Calculations on NiAg3 (Pmmm) with HSE06 (remark: without LO-TO splitting) yield a top zone-centre optical mode of 195 1/cm. With GFN1-xTB (tight binding), we obtain for MoS4Zr (Pmmn) (remark: doubtful: it relaxed to a cell whose proportions differ from the given one's by over 8%) an average volume per atom of 19.5 Å³ per atom. With HSE12, we obtain for GeIn4S3 (I4/mmm) (remark: without LO-TO splitting) a top zone-centre optical mode of 219 1/cm. With PET-OMat-S+D3(BJ) (machine-learned potential), we obtain for SnGeAs2Se2 (Pnna) a formation energy of -0.13 eV/atom. With PET-OMAD-S (machine-learned potential), we obtain for BC3Hf2Zr4 (C2) a formation energy of -0.69 eV/atom. Calculations on PdPtZnZr (Imm2) with PBEsol yield a density of states within about 0.2 eV of the Fermi energy of 0.584 states/eV per atom, a ⟨v_F⟩ of 4.821 10⁵ m/s, a second-order elastic constant C11 of 176.0 GPa, a second-order elastic constant C12 of 175.8 GPa, a second-order elastic constant C44 of 41.29 GPa and a polycrystalline shear modulus in the Voigt-Reuss-Hill approximation of 13.29 GPa. With PET-MAD-S 1.6 (machine-learned potential), we obtain for MgS4W (P2/c) (ε_biax = -4.5% in the (100) plane, all other strains zero) (remark: without LO-TO splitting) a top zone-centre optical mode of 498 1/cm. With PBEsol, we obtain for CdMg4O6Zn (C2/m) a hole effective mass m_h* harmonically averaged over directions of 1.018 m₀, a polycrystalline shear modulus in the Voigt-Reuss-Hill approximation of 84.36 GPa, a Hill-averaged Young's modulus of 214.6 GPa, a largest normal-mode wavenumber at the simulation cell's Brillouin-zone center of 603.0 1/cm, an energy of mixing ΔE_mix (reference states: Mg2CdO3 and Mg2ZnO3, both in space group P-3m1) of 17.88 meV per atom and a VRH Poisson's ratio of 0.272.